At the DFT-PBEsol level, a slab model of the (110) surface of InAs (indium(III) arsenide) (about 11 Å thick, with N for the outermost As) shows a mean distance to the closest neighbouring atom of 2.371 Å, a vertical height h between the lowest and highest atoms of 7.341 Å and a distance from a substituted site to the nearest host atom in the film of 2.130 Å.
At the PBE+D3(BJ) level, a sheet of Ga8Se7S (Cm) (2 layers) shows a mean distance to the closest neighbouring atom of 2.446 Å, a vertical height h between the lowest and highest atoms of 12.80 Å and an average interlayer spacing of 7.940 Å.
According to DFT-PBEsol, the β-tin elemental silicon (0 0 1) surface (6.6 Å film) has a mean distance to the closest neighbouring atom of 2.418 Å, a height difference between the highest and lowest nuclei in the film of 5.389 Å and a minimum distance between any two atoms of 2.383 Å.
At the DFT-PBEsol level, the Cr1 Pt1 Sb2 (101̄0) surface (P3̄m1, trigonal) (14.3 Å film) shows a mean distance to the closest neighbouring atom of 2.700 Å, a height difference between the highest and lowest nuclei in the film of 12.93 Å and a minimum distance between any two atoms of 2.664 Å.
At the DFT-PBEsol level, the C1 N1 Zr4 (0 1 0) surface (Cmmm, orthorhombic) (15.3 Å film) shows a mean distance to the closest neighbouring atom of 2.250 Å, a height difference between the highest and lowest nuclei in the film of 14.37 Å and a minimum distance between any two atoms of 2.199 Å.
At the DFT (LDA) level, the wurtzite-derived magnesium germanium nitride (1 0 0) surface (10.9 Å film) shows a mean distance to the closest neighbouring atom of 1.853 Å, a height difference between the highest and lowest nuclei in the film of 9.277 Å and a minimum distance between any two atoms of 1.745 Å.
According to DFT-PBEsol, the Au2 Cu1 Sn3 (101̄0) surface (P3̄m1, trigonal) (3.7 Å film) has a mean distance to the closest neighbouring atom of 2.647 Å, a height difference between the highest and lowest nuclei in the film of 2.215 Å and a minimum distance between any two atoms of 2.586 Å.
At the DFT-PBE level, the ordered CdS₀.₂Te₀.₈ (112̄0) surface (R3m, rhombohedral) (6.9 Å film) shows a mean distance to the closest neighbouring atom of 2.732 Å, a height difference between the highest and lowest nuclei in the film of 5.118 Å and a minimum distance between any two atoms of 2.499 Å.
According to r²SCAN+D3(BJ), a two-dimensional (2D) nanosheet of Ga1 Sb3 Se4 Te2 (Cm, monoclinic) (1 layer) has a mean distance to the closest neighbouring atom of 2.731 Å, a vertical height h between the lowest and highest atoms of 6.758 Å, a cell length a of 4.014 Å and a lattice constant b of 7.159 Å.
According to DFT-PBEsol, the (110) surface of chalcopyrite CuInSe2 (I-42d) (10.2 Å film) has a mean distance to the closest neighbouring atom of 2.411 Å, a height difference between the highest and lowest nuclei in the film of 8.683 Å and a minimum distance between any two atoms of 2.304 Å.
According to DFT (LDA), the Cu1 Ni1 Ti1 (1 1 0) surface (I4mm, tetragonal) (8.7 Å film) has a mean distance to the closest neighbouring atom of 2.403 Å, a height difference between the highest and lowest nuclei in the film of 6.568 Å and a minimum distance between any two atoms of 2.323 Å.
According to DFT-PBE, the (101̄0) facet of GaN (gallium(III) nitride) (11.2 Å film) has a mean distance to the closest neighbouring atom of 1.911 Å, a height difference between the highest and lowest nuclei in the film of 9.256 Å and a minimum distance between any two atoms of 1.827 Å.
At the DFT-PBE level, the (1 0 1) facet of Ni₂B (dinickel boride) (I4/mcm, tetragonal) (4.9 Å film) shows a mean distance to the closest neighbouring atom of 2.049 Å, a height difference between the highest and lowest nuclei in the film of 3.534 Å and a minimum distance between any two atoms of 2.047 Å.
According to PBE+D3(BJ), a sheet of Hf2ZrSe3Te3 (Cm) (2 layers) has a mean distance to the closest neighbouring atom of 2.734 Å, a vertical height h between the lowest and highest atoms of 10.13 Å and an average interlayer spacing of 6.435 Å.
According to DFT-PBEsol, the Ge1 Ni1 Ti1 (1 0 0) surface (Pnma, orthorhombic) (12.4 Å film) has a mean distance to the closest neighbouring atom of 2.375 Å, a height difference between the highest and lowest nuclei in the film of 11.47 Å and a minimum distance between any two atoms of 2.258 Å.
At the DFT-PBE level, the ordered Sn₀.₅Si₀.₅O₂ (0 1 0) surface (Cmmm, orthorhombic) (9.8 Å film) shows a mean distance to the closest neighbouring atom of 1.863 Å, a height difference between the highest and lowest nuclei in the film of 8.844 Å and a minimum distance between any two atoms of 1.737 Å.
At the DFT-PBEsol level, the (1 0 0) facet of HgSO₄ (mercury(II) sulfate) (Pmn2₁, orthorhombic) (6.6 Å film) shows a mean distance to the closest neighbouring atom of 1.605 Å, a height difference between the highest and lowest nuclei in the film of 5.436 Å and a minimum distance between any two atoms of 1.476 Å.
At the PBE+D3(BJ) level, a two-dimensional (2D) nanosheet of ordered In₀.₇₅Ga₀.₂₅Se₀.₇₅S₀.₂₅ (Pm, monoclinic) (3 layers) shows a mean distance to the closest neighbouring atom of 2.542 Å, a vertical height h between the lowest and highest atoms of 21.71 Å and an average interlayer spacing of 8.158 Å.
At the DFT-PBEsol level, the (100) surface of CoPd (Pmmn) (4.0 Å film) shows a mean distance to the closest neighbouring atom of 2.408 Å, a height difference between the highest and lowest nuclei in the film of 2.670 Å and a minimum distance between any two atoms of 2.254 Å.
At the DFT-PBEsol level, the (1 0 0) facet of rutile (titania) (6.9 Å film) shows a mean distance to the closest neighbouring atom of 1.864 Å, a height difference between the highest and lowest nuclei in the film of 6.445 Å and a minimum distance between any two atoms of 1.837 Å.
According to DFT-PBEsol, the Al1 In2 N1 Sb2 (1 0 0) surface (I4̄m2, tetragonal) (4.1 Å film) has a mean distance to the closest neighbouring atom of 2.355 Å, a height difference between the highest and lowest nuclei in the film of 4.642 Å and a minimum distance between any two atoms of 2.040 Å.
At the DFT-PBEsol level, the (11-20) surface of LaY (P-6m2) (9.0 Å film) shows a mean distance to the closest neighbouring atom of 3.502 Å, a height difference between the highest and lowest nuclei in the film of 7.276 Å and a minimum distance between any two atoms of 3.491 Å.
According to DFT-PBE, the O4 Ti1 V1 (1 0 0) surface (Pmn2₁, orthorhombic) (7.3 Å film) has a mean distance to the closest neighbouring atom of 1.781 Å, a height difference between the highest and lowest nuclei in the film of 5.918 Å and a minimum distance between any two atoms of 1.670 Å.
At the DFT-PBEsol level, the As2 Ba1 Co2 (1 0 1) surface (I4/mmm, tetragonal) (11.1 Å film) shows a mean distance to the closest neighbouring atom of 2.452 Å, a height difference between the highest and lowest nuclei in the film of 10.00 Å and a minimum distance between any two atoms of 2.214 Å.
According to DFT-PBE, the Nb1 W2 (0 1 0) surface (Fmmm, orthorhombic) (11.4 Å film) has a mean distance to the closest neighbouring atom of 2.739 Å, a height difference between the highest and lowest nuclei in the film of 9.176 Å and a minimum distance between any two atoms of 2.703 Å.
According to DFT-PBE, the Sn1 Te1 Zr1 (1 0 0) surface (P4/nmm, tetragonal) (6.2 Å film) has a mean distance to the closest neighbouring atom of 2.962 Å, a height difference between the highest and lowest nuclei in the film of 4.448 Å and a minimum distance between any two atoms of 2.870 Å.
At the DFT-PBE level, the (110) surface of La2CuSi (P4/mmm) (7.7 Å film) shows a mean distance to the closest neighbouring atom of 3.058 Å, a height difference between the highest and lowest nuclei in the film of 5.616 Å and a minimum distance between any two atoms of 2.977 Å.
At the DFT-PBEsol level, the As2 Mo1 Nb1 (101̄0) surface (P3̄m1, trigonal) (8.6 Å film) shows a mean distance to the closest neighbouring atom of 2.489 Å, a height difference between the highest and lowest nuclei in the film of 7.790 Å and a minimum distance between any two atoms of 2.405 Å.
According to DFT-PBE, a (100) film of Pt2Pd3 (about 8 Å thick ({211} on the underlying cubic axes), with Ni for the outermost Pd) has a mean distance to the closest neighbouring atom of 2.607 Å, a vertical height h between the lowest and highest atoms of 6.563 Å and a distance from a substituted site to the nearest host atom in the film of 2.522 Å.
At the DFT-PBEsol level, the ordered Ga₀.₅Al₀.₅As₀.₇₅Sb₀.₂₅ (112̄0) surface (R3m, rhombohedral) (6.1 Å film) shows a mean distance to the closest neighbouring atom of 2.472 Å, a height difference between the highest and lowest nuclei in the film of 4.942 Å and a minimum distance between any two atoms of 2.430 Å.
At the DFT-PBEsol level, the ordered Hf₀.₅Ti₀.₅GaAs (1 0 0) surface (C2, monoclinic) (4.4 Å film) shows a mean distance to the closest neighbouring atom of 2.594 Å, a height difference between the highest and lowest nuclei in the film of 3.254 Å and a minimum distance between any two atoms of 2.533 Å.
At the PBE+D3(BJ) level, a two-dimensional (2D) nanosheet of ordered W₀.₅Mo₀.₅SSe (Cm, monoclinic) (1 layer) shows a mean distance to the closest neighbouring atom of 2.447 Å, a vertical height h between the lowest and highest atoms of 3.396 Å, a cell length a of 3.216 Å and a lattice constant b of 5.568 Å.